DFT results

clean Si(100)-p(2×2) with buckled dimers, one impact of a neutral 50 eV Ar atom, incident along the normal, on a line that passes 1.79 Å from Si at the top and 0.84 Å from Si 1.4 Å below the top, slab at 0 K by r2SCAN meta-GGA (remark: not checked against measurements; one trajectory, not a mean) → net impact-induced energy change after slab relaxation, counting departed species at rest and taking the unimpacted slab plus free projectile as zero 10.28 eV
gaseous GaC7H17O2 in the saturated vapor over solid Ga2(mmp)2(Me)4, molecular solid, space group: P21/c, formula units per primitive cell: 2, packing: hypothetical, from the In analog by rev-vdW-DF2 (remark: this method missed its lab check on differences between like compounds; melting and decomposition are ignored; this method overstates metal-organics' vapor pressures, on average over tenfold; this functional's sublimation energies depend on the pseudopotentials) → y_i at T_sat(1 Torr) 0.012
otherwise uncovered germanium (001) surface with 2×1 periodicity, reaction H* + H* → H2(g) (recombinative desorption) at neighbouring atoms of two dimers in one row (Ge-H and Si-H), A = 2.56 nm² per surface cell by r2SCAN+rVV10 (remark: not checked against measurements) → E_rxn to fully separated products 1.38 eV, ΔE(ads. products), pre-desorption reaction energy 1.44 eV
bare TiN(100), reaction [CH3O]* + Ru(dmbd)(CO)3 → [CH3O]Ru(dmbd)(CO)2* + CO (Ru(dmbd)(CO)3 = tricarbonyl(2,3-dimethylbutadiene)ruthenium) at a full inhibitor layer of trimethoxy(propyl)silane (bound by Si(nPr)(OMe)3 → SiC5H13O2* + CH3O*; 1.7 per nm²), 1.78 nm² cell by r2SCAN+rVV10 → reacting Ru–O bond distance at the saddle point 2.32 Å, reacting Ru–C bond distance at the saddle point 2.59 Å
gaseous [Ga(OtBu)3]2 by PBE0-D3(BJ) → dipole moment μ 0.01 D, energy of the highest occupied molecular orbital -7.19 eV, calculated HOMO–LUMO gap 6.86 eV, ZPE 1990.2 kJ/mol, entropy at 298 K and standard pressure 1019 J/(mol K), harmonic vibrational frequency of the most intense IR band 3132 cm^-1
aqueous conversion of [Pb(H3SiO4)(H2O)3]⁺ (distorted seesaw, singlet, ligand bound by 1 O, protonated at O ×3) to [Pb(H3SiO4)(H2O)4]⁺ (square pyramidal, singlet, ligand bound by 1 O, protonated at O ×3), balanced by liquid water; ligand, in any protonation state: silicate by ωB97M-V/SMD//B3LYP-D4 with no outer waters (remark: not checked against measurements) → ΔG°(25 °C) 9.2 kJ/mol
gas-phase reaction GeH3(OiPr) → GeH3(OH) + propene by PBE0-D3(BJ) (remark: not checked against measurements) → ΔH‡ (298 K), one step 247.7 kJ/mol, Δ‡S (one step, 298 K, 1 bar) 9 J/(mol K)
formation of neutral [Ni(H3SiO4)(OH)(H2O)4] and H⁺ from the [Ni(H3SiO4)(H2O)5]⁺ cation in water, ligand, in any protonation state: silicate by LC-ωPBE-D3(BJ)/SMD//B3LYP-D4 with no outer waters and a literature proton hydration energy (remark: the same calculation in ωB97M-V/SMD missed its lab check; the method's mean absolute error on like measurements is 4.1 log units) → dissociation constant (pKa, 25 °C) 11.7
bare Ta(110) surface, O atom (in CO; bonded to C, and to 3 Ta of the surface) of the adsorbed product of the step Ru(dmbd)(CO)3 → Ru(dmbd)(CO)2* + CO* (dmbd = 2,3-dimethylbutadiene), areal coverage of 0.81 per square nanometer by r2SCAN ΔSCF on r2SCAN+rVV10 geometries (remark: its lab check passed, but had no case like this; the product may have lower forms) → O 1s core-level binding energy relative to E_F (calibrated against one experimental peak) 532.27 eV
amorphous In-Ga-Zn-O (In:Ga:Zn = 5:1:6), O atom (bonded to 1 In, 1 Ga and 2 Zn; 3.17 Å from the defect) at an O vacancy holding one H (charge +1; as H on metal; the missing O was bonded to 1 In, 1 Ga and 2 Zn; nearest metals Zn at 1.9 Å, In at 2.0 Å, Ga at 2.9 Å, Zn at 3.5 Å and Zn at 3.6 Å) by HSE06 on r2SCAN geometries (remark: such values missed their lab check; a learned potential made the glass; includes a lasting rearrangement of the glass) → ¹⁷O quadrupole coupling C_Q (eQV_zz/h) 2.83 MHz
amorphous SiBCN with 8 at.% H (Si28B24N54C8H10 model), reaction Si-N + H2 → Si-H + H-N of one molecule with one Si-N bond, one typical site: 1.74 Å bond, attacked Si with 4 N neighbors, leaving N with 1 B and 2 Si neighbors, angles to the bond 116° and 121° by r2SCAN on r2SCAN+rVV10 geometries (remark: not checked against measurements; the glass is a bond-switching model; other bonds change too; this glass's gap and easiest reactions may be those of defects) → pre-reactive complex energy relative to the separated reactants (free molecule and empty glass) 0.55 eV
Li2Pd in P6/mmm, #191, structure optimized with r2SCAN by r2SCAN + Boltzmann transport with a constant mean free path (remark: this method missed its lab check; the lattice has imaginary phonons at 295 K in one or more functionals; so anisotropic that a polycrystal's value can lie far from the mean) → 295 K Hall concentration (unsigned, from the mean Hall coefficient) 2.82 ×10²² cm⁻³, μ_H(295 K) per nm of mean free path 1.74 cm²/Vs
N2H4 on O-precovered Ru(0001) (quarter monolayer, hcp hollows, 2×2 periodicity), 0.99 intact molecules per nm² by r2SCAN+rVV10 → net atoms-in-molecules (Bader) charge on the adsorbate 0.20 e, change in work function on adsorption (ΔΦ) -0.46 eV
anatase-structured TiO2, film with -2% equibiaxial strain in the (001) plane, I41/amd symmetry, undistorted anatase axes ordered a ≤ b by r2SCAN+rVV10 (remark: not checked against measurements; from finite fields, so perhaps 2-3% low) → aa component of the electronic dielectric tensor 6.10, ε_∞ along b 6.10, ε_∞ along c 5.59
CH3NH adsorbed on the Mo(110) surface by rev-vdW-DF2 (remark: this method missed its lab check) → reaction energy to form it from the gases CH4, NH3 and H2 -0.35 eV
H3PO4-induced Si-F cleavage in Si(SiH3)3-F (halogen-etched Si cluster model, aqueous), 3 added explicit waters, c(etchant) = 1 mol/L, along the associative path by LC-ωPBE-D3(BJ)/SMD//B3LYP-D4 (remark: this method missed its lab check; in ωB97M-V/SMD it lies below a neighboring minimum, so is no barrier from that side) → Gibbs free energy of the first transition state (Si-O bond formation and H transfer) relative to the separated reactants at 25 °C 37.7 kJ/mol
chlorine substituting for oxygen in amorphous Ga2O3, O site, d(Ga–O) = 1.90, 1.90, 1.98 Å in the defect-free cell by DD-PBE0 (remark: a learned potential made the glass; not checked against measurements; one site in one model) → reaction energy E_r for occupying the vacant O site from ½Cl2 (charge state going from 0 to +1, electron chemical potential at the CBM, negative if downhill) -0.38 eV, reaction energy E_r for occupying the vacant O site from ½Cl2 (charge state going from +2 to +1, electron chemical potential at the CBM, negative if downhill) -2.70 eV
one additional C atom incorporated in an amorphous Ta36Si14N50 matrix, in one cell, at the highest saddle of the easiest endless path, with nearby atoms N 1.42, Si 1.83, Ta 2.10, Ta 2.11, Ta 2.26 Å away, without zero-point energy by PBEsol on rescaled r2SCAN geometries (remark: not checked against measurements; for H in metallic glasses such barriers are mostly above the measured ones; a learned potential made the glass) → activation energy of permeation (per atom, from diamond) 2.81 eV
the gas-phase dissociative ionization e⁻ + LaF → La⁺ + F + 2 e⁻ by PBE0-D3(BJ)//ωB97X-D3(BJ) (remark: not checked against measurements; an atom's spin-orbit lowering may be too small) → reaction threshold energy from thermochemistry at 0 K 12.00 eV
F-terminated wurtzite ZnO(10-10) with 11.9 F/nm², reaction Zn* + 2 F* + HBr(g) → Zn vacancy + ZnFBr(g) + HF(g) at a top Zn atom (originally bonded to 4 F and 1 O), surface area of 1.34 nm² per cell by HSE06-D3(BJ)//r2SCAN+rVV10 (remark: r2SCAN+rVV10 missed its lab check on which materials etch; the surface is metastable, as it has a lower form) → overall reaction energy, normalized per atom removed 1.67 eV
clean amorphous InGaZnO4 surface, Al atom (bonded to 3 C, and to O of the surface) of intact adsorbed AlEt3, areal coverage of 0.86 per square nanometer by HSE06 ΔSCF on r2SCAN+rVV10 geometries (remark: not checked against measurements; one small patch, and a learned potential made the glass; at best metastable, as a reacted form is lower) → Al 2p3/2 binding energy shift with respect to Al bound to 3 C in gas-phase triethylaluminum -0.19 eV
Co(PF3) adsorbed on the Co(0001) surface by optB88-vdW//rev-vdW-DF2 (remark: the same calculation in rev-vdW-DF2 missed its lab check; a bond is so stretched that an adsorbate may be little more than its pieces; a ligand is bound by another atom than usual; some starts fell apart, so it may be short-lived) → reaction energy to form it from solid cobalt and gaseous HF, PH3 and H2 -1.96 eV
CoSi2(113), fluorite-type, no reconstruction, stoichiometric stepped surface with (111) terraces ending in a full Si-Co-Si layer, edge termination ranked second in stability by PBEsol at the midpoint of the chemical potential range, minimum coordination number 5 (on Si) by LDA on rescaled PBEsol geometries (remark: not checked against measurements) → work function φ 5.14 eV
In-Ga-O in the amorphous phase (In:Ga at. ratio 3:1), O atom (neighbours In at 2.02 Å (which has 4 O), In at 2.10 Å (6 O), In at 2.12 Å (4 O); 3.11 Å from the defect) at an O vacancy (charge +1; the missing O was bonded to 3 In and 1 Ga; nearest metals In at 2.1 Å, In at 2.1 Å, Ga at 2.4 Å, In at 2.6 Å and In at 3.6 Å) by LAK on r2SCAN geometries (remark: a learned potential made the glass; it may ionize in a larger cell; this form is never the stable one in HSE06) → spin-up minus spin-down s-electron count in the atomic PAW sphere 0.005 electrons, n_p↑ − n_p↓ within the atomic PAW sphere 0.040 electrons